Calculated properties

Mg4Rh7P6 [Im-3m], (111) surface by r2SCAN -> r²SCAN ΔE_ads(O) 0.08 eV, r2SCAN-calculated adsorption energy E_ads for CO -1.41 eV, difference in adsorption energy (O minus CO) at the r2SCAN level 1.50 eV
Co3Ir [C2/m], (100) surface plane, slab: large by r2SCAN -> r²SCAN ΔE_ads(O) -0.70 eV
Sc13Zr2N16 [I4/mmm], (100) surface plane, slab: large by r2SCAN -> r²SCAN ΔE_ads(O) 0.52 eV
Ni2Au3Zn2Ga [P4/mmm], (001) surface plane, slab: large by r2SCAN -> r²SCAN ΔE_ads(O) 2.03 eV
Mn2Rh2Sb [P4/nmm], (001) surface plane by r2SCAN -> r²SCAN ΔE_ads(O) 1.51 eV, r2SCAN-calculated adsorption energy E_ads for CO -0.70 eV, difference in adsorption energy (O minus CO) at the r2SCAN level 2.21 eV
WMoNi2P4 [P-6m2], (10-14) surface plane by r2SCAN -> r²SCAN ΔE_ads(O) -0.83 eV, r²SCAN adsorption energy difference ΔE_C* − ΔE_O* 2.60 eV
Pd3Se [Cmcm], (112) surface plane by r2SCAN -> r²SCAN ΔE_ads(O) 1.90 eV, r2SCAN-calculated adsorption energy E_ads for OH 0.53 eV, difference in adsorption energy (O minus OH) at the r2SCAN level 1.37 eV
BiCu6O8 [Fm-3m], (110) surface plane, slab: large by r2SCAN -> r²SCAN ΔE_ads(O) 2.73 eV, r2SCAN-calculated adsorption energy E_ads for OOH 3.77 eV, difference in adsorption energy (O minus OOH) at the r2SCAN level -1.05 eV
YHfAg6 [P4mm], (001) surface plane, slab: large by r2SCAN -> r²SCAN ΔE_ads(O) 1.85 eV
FeB-type MnB [Pnma], (210) surface by r2SCAN -> r²SCAN ΔE_ads(O) -1.01 eV
Sc2GeSe [I41/amd], (001) surface plane, slab: large by r2SCAN -> r²SCAN ΔE_ads(O) -0.65 eV
Fe3Rh2Ga [P-3m1], (01-12) surface plane by r2SCAN -> r²SCAN ΔE_ads(O) -1.16 eV
WAlGe [P3212], slab: large by r2SCAN (remark: −1.60 eV on another face) -> r²SCAN ΔE_ads(O) -1.38 eV
Pd2Pt5Hg2Bi4Te2 [R-3m], (0001) surface plane by r2SCAN -> r²SCAN ΔE_ads(O) 1.99 eV, r2SCAN-calculated adsorption energy E_ads for OOH 3.86 eV, difference in adsorption energy (O minus OOH) at the r2SCAN level -1.87 eV
NiCu4C4 [P-3m1], (0001) surface plane, slab: large by r2SCAN -> r²SCAN ΔE_ads(O) 3.50 eV, r2SCAN-calculated adsorption energy E_ads for OOH 5.00 eV, difference in adsorption energy (O minus OOH) at the r2SCAN level -1.50 eV
PdSn2 [Pa-3], (211) surface plane, slab: large by r2SCAN -> r²SCAN ΔE_ads(O) -0.08 eV, r2SCAN-calculated adsorption energy E_ads for CO -0.72 eV, difference in adsorption energy (O minus CO) at the r2SCAN level 0.64 eV
trüstedtite (trinickel tetraselenide), (100) surface plane, slab: large by r2SCAN -> r²SCAN ΔE_ads(O) 1.87 eV, r2SCAN-calculated adsorption energy E_ads for OOH 4.19 eV, difference in adsorption energy (O minus OOH) at the r2SCAN level -2.32 eV
Co2RhPt [P2/m], (001) surface plane, slab: large by r2SCAN -> r²SCAN ΔE_ads(O) 0.37 eV
W2MoN3 [P4mm], (001) surface plane, slab: large by r2SCAN -> r²SCAN ΔE_ads(O) -0.87 eV
NaCu3Ti4O12 [P-1], (011) surface plane by r2SCAN -> r²SCAN ΔE_ads(O) 2.60 eV, r2SCAN-calculated adsorption energy E_ads for OOH 4.23 eV, difference in adsorption energy (O minus OOH) at the r2SCAN level -1.63 eV
Co3NiPt5 [C2], (001) surface plane, slab: large by r2SCAN -> r²SCAN ΔE_ads(O) 0.97 eV
hexagonal Mn3Sn, (10-10) surface plane by r2SCAN -> r²SCAN ΔE_ads(O) -1.58 eV, r²SCAN ΔE_ads(C) 1.73 eV, r²SCAN adsorption energy difference ΔE_C* − ΔE_O* 3.31 eV
Ni43Au14Al2 [P-3], (0001) surface plane by r2SCAN -> r²SCAN ΔE_ads(O) 0.72 eV, r2SCAN-calculated adsorption energy E_ads for OOH 3.14 eV, difference in adsorption energy (O minus OOH) at the r2SCAN level -2.41 eV
NiFe2AsTe2 [P63/mmc], (10-14) surface plane by r2SCAN -> r²SCAN ΔE_ads(O) 0.62 eV, r2SCAN-calculated adsorption energy E_ads for OH 0.01 eV, difference in adsorption energy (O minus OH) at the r2SCAN level 0.61 eV
YPt2B [P6222], slab: large by r2SCAN (remark: −2.45 eV and −2.29 eV on other faces) -> r²SCAN ΔE_ads(O) -2.82 eV
Ti4Pd20AgAu11In4 [P2/m], (001) surface plane by r2SCAN -> r²SCAN ΔE_ads(O) 2.57 eV, r2SCAN-calculated adsorption energy E_ads for OOH 4.42 eV, difference in adsorption energy (O minus OOH) at the r2SCAN level -1.85 eV
Pt2FeAl [P4/mmm], (102) surface plane by r2SCAN -> r²SCAN ΔE_ads(O) -0.27 eV, r²SCAN ΔE_ads(C) 2.70 eV, r²SCAN adsorption energy difference ΔE_C* − ΔE_O* 2.97 eV
ordered Cu2Se2.5S0.5 [Pmmn], (100) surface plane by r2SCAN -> r²SCAN ΔE_ads(O) 1.95 eV, r2SCAN-calculated adsorption energy E_ads for OH 0.66 eV, difference in adsorption energy (O minus OH) at the r2SCAN level 1.29 eV
Ni11Au6Si [P-3], (0001) surface plane by r2SCAN -> r²SCAN ΔE_ads(O) 2.81 eV, r2SCAN-calculated adsorption energy E_ads for OOH 4.36 eV, difference in adsorption energy (O minus OOH) at the r2SCAN level -1.55 eV
Co5Ni2Pt5 [P-1], (001) surface plane, slab: large by r2SCAN -> r²SCAN ΔE_ads(O) 0.69 eV
Ru8B3 [P63/mmc], slab: large by r2SCAN -> r²SCAN ΔE_ads(O) -0.60 eV
Mg4TiPd5 [Cmmm], (010) surface plane, slab: large by r2SCAN -> r²SCAN ΔE_ads(O) -0.31 eV, r2SCAN-calculated adsorption energy E_ads for CO -1.07 eV, difference in adsorption energy (O minus CO) at the r2SCAN level 0.76 eV